Formula & System & Functional & Remark & E(triplet) − E(singlet) [eV] \\
\hline
freestanding nanosheet of polar Pmn2_1-phase HfO$_2$ with (010) faces and 2 cation layers & hkl relative to a 3.4 Å × 5.1 Å × 3.8 Å cell, unpassivated & r²SCAN+rVV10 & not checked against measurements; rough & 5.8 \\
free-standing (110) slab of tetragonal (P42/nmc) ZrO$_2$ with 6 cation layers & indexed using lattice parameters 3.6, 3.6 and 5.2 Å, applied biaxial strain of -1.5%, nothing adsorbed & r²SCAN+rVV10 & not checked against measurements; only metastable; rough & 4.4 \\